{"formula": "FeCo3Pd", "sg": "P-1", "case": "P-1 order with 75% unlike pairs", "xc": "r2SCAN", "density of states within about 0.4 eV of the Fermi level [states/eV per atom]": 0.790, "spin polarisation near the Fermi level [%]": -68.82, "largest spin moment on one atom [μB]": 2.960}
{"formula": "W2Mn3Au", "sg": "P63/mmc", "xc": "r2SCAN", "density of states within about 0.4 eV of the Fermi level [states/eV per atom]": 1.101, "spin polarisation near the Fermi level [%]": 41.76, "largest spin moment on one atom [μB]": 0.996}
{"formula": "Pd12AuPb3", "sg": "P4/mmm", "xc": "vdW-DF-cx", "density of states within about 0.4 eV of the Fermi level [states/eV per atom]": 0.740}
{"formula": "NbCu3Al2", "sg": "P63/mmc", "xc": "r2SCAN", "density of states within about 0.4 eV of the Fermi level [states/eV per atom]": 0.361}